Formula  Case  Functional  Remark  Arrhenius activation energy of molecular desorption (250 °C) [eV]  Log10 of the rate constant of molecular desorption in s⁻¹ (150 °C)  Log10 of the rate constant of molecular desorption in s⁻¹ (250 °C)  Log10 of the rate constant of molecular desorption in s⁻¹ (350 °C)
a-SiO2 (4.1 OH/nm²)  Mo(CO)6 adsorbed on a full inhibitor layer of 2,2,6,6-tetramethyl-3,5-heptanedione (enol) (bound by Hthd + OH* → C11H19O2* + H2O; 1.4 per nm²), 1.45 nm² cell  transition-state theory on HSE06-D3(BJ)//r2SCAN+rVV10  not checked against measurements; one patch of a glass that a learned potential made; the reference layer relaxed to a lower form; the slab has a lower form; with estimated vibrations  0.48  10.7  11.8  12.5